Crystal; Symmetry; Case; Theory; Remark; Result
a-InGaZnO4 (cooling rate 3 K/ps); -; "O atom (bonded to 2 In and 2 Zn; 3.03 Å from the defect) at interstitial H (charge +1; as a hydroxyl; nearest metals Zn at 2.6 Å, Ga at 2.6 Å, Zn at 2.7 Å, In at 2.8 Å and In at 3.2 Å)"; r²SCAN; "not checked against measurements; a learned potential made the glass; includes a lasting rearrangement of the glass; without the cell's charged background, about 0.2 eV higher per unit of positive charge; with the core hole its sign may differ"; "initial-state O 1s binding-energy shift (relative to its element's mean in the defect-free film) 0.47 eV; initial-state O 1s binding-energy shift (relative to the same atom without the defect) 0.10 eV"
bare W(110) surface; -; "Mo(CO)6 adsorbed on a full inhibitor layer of 1,3-dimethylimidazol-2-ylidene (bound by IMe → C5H7N2* + ½ H2; 3.4 per nm²), lateral cell area 1.48 nm², under 10 Pa of gas"; transition-state theory on r2SCAN+rVV10; "not checked against measurements; with estimated vibrations"; log10 of the equilibrium fractional coverage by the intact molecule, ignoring reactions (250 °C) -8.1
MgF2(110) surface; -; ligand transfer F* + BCl3 → Cl* + BFCl2, which hands Cl to a top Mg atom (originally bonded to 5 F), cell area 1.58 nm²; HSE06-D3(BJ)//r2SCAN+rVV10; not checked against measurements; adsorption energy before reaction (negative if bound) -0.88 eV
diamond cubic Si; Fd-3m; In on Si's site next to a vacancy of Si, charge -2, spin 1/2, about C2h symmetry, nucleus: In with 6 Si at 2.81 to 2.83 Å, part of the defect, 2.83 Å from the atom with the most spin; PBEsol on HSE06 geometries; the isotropic part lacks core polarization; "isotropic ¹¹⁵In hyperfine coupling a -157 MHz; axial ¹¹⁵In hyperfine coupling b (A∥ = a + 2b) -1.12 MHz"
Si–N bond cleavage in the silicon oxynitride cluster model Si(NHSiH3)(OSiH3)(OH)-NHSiH3 by HF together with H3O⁺ in aqueous solution; -; associative reaction path, 1 M etchant as a preformed complex, 3 added explicit waters; ωB97M-V/C-PCM//B3LYP-D4; "this method missed its lab check; no saddle was found, so a constrained structure stands in for it"; Gibbs energy of the third transition state relative to the separated reactants (Si-N breaks, 25 °C) -20.4 kJ/mol
bimolecular surface reaction of N(CH3)2 and CH3OH adsorbates to HN(CH3)2 and CH3O adsorbates on the (111) face of molybdenum; -; -; rev-vdW-DF2; this method missed its lab check; activation barrier from the separately adsorbed reactants 0.28 eV
CH3C(CH2)C(CH3)CH3 adsorbed on Ru(10-11); -; -; optB88-vdW//rev-vdW-DF2; the same calculation in rev-vdW-DF2 missed its lab check; formation energy (against CH4(g) and H2(g)) 3.14 eV
amorphous HfO2 surface bearing 6.7 OH groups per nm²; -; "HfCl4 adsorbed on a full inhibitor layer of hexanethiol (bound by HexSH + OH* → C6H13S* + H2O; 4.2 per nm²), less one molecule per cell,, supercell area of 1.19 nm²"; transition-state theory on ωB97M-V//r2SCAN+rVV10; "not checked against measurements; one patch of a glass that a learned potential made; with estimated vibrations"; "Arrhenius activation energy of molecular desorption (250 °C) 2.20 eV; log10 of the rate constant of molecular desorption in s⁻¹ (150 °C) -8.5; log10 of the rate constant of molecular desorption in s⁻¹ (250 °C) -3.5; log10 of the rate constant of molecular desorption in s⁻¹ (350 °C) -0.1"
amorphous SiO2 surface bearing 4.1 OH groups per nm²; -; "reaction O-H* + HfCp(NMe2)3 → O-Hf(C5H5)(NMe2)2* + HNMe2 (HfCp(NMe2)3 = (cyclopentadienyl)tris(dimethylamido)hafnium) at a full inhibitor layer of acetic acid (bound by AcOH + OH* → C2H3O2* + H2O; 3.4 per nm²), less one molecule per cell,, lateral cell area 1.45 nm², under 10 Pa of gas"; transition-state theory on r2SCAN+rVV10; "not checked against measurements; from a constrained structure, not a true saddle; one patch of a glass that a learned potential made; the slab has a lower form; with estimated vibrations"; "log10 of the net rate per site in s⁻¹, ignoring competing reactions (150 °C) -1.9; log10 of the net rate per site in s⁻¹, ignoring competing reactions (250 °C) -2.5; log10 of the net rate per site in s⁻¹, ignoring competing reactions (350 °C) -2.9"
the reaction CH2CCH* → CH2C* + CH* on Ni/Si-terminated NiSi(010) (axes b < a < c); -; -; rev-vdW-DF2; not checked against measurements; reaction energy (each species adsorbed separately) 0.06 eV
bare (0001) surface of α-Al2O3; -; etch step PF3(g) → F (on 1 Al) + PF2 (on 1 Al and 1 O) (PF3 breaking its P-F bond), in-plane cell area of 1.37 nm²; r2SCAN+rVV10; -; "calculated gap of the thin slab with its surface states (before the step) 5.36 eV; calculated gap of the thin slab with its surface states (at the transition state) 4.01 eV; calculated gap of the thin slab with its surface states (with the products adsorbed) 5.16 eV"
bare (-111) surface of monoclinic ZrO2; -; "surface Zr atom (bonded to 5 O, and to F of the adsorbate; 1.4 Å below the adsorbate-free surface's top heavy atom) beside reacted XeF2 (split into Xe (on Zr) and 2 × F (on Zr)), coverage 0.75 × 10¹⁴ cm⁻²"; r2SCAN+rVV10; other products may be lower; "shortest bond length Zr-O 2.01 Å; longest bond length Zr-O 2.15 Å; bond length Zr-F (to the adsorbate) 2.02 Å"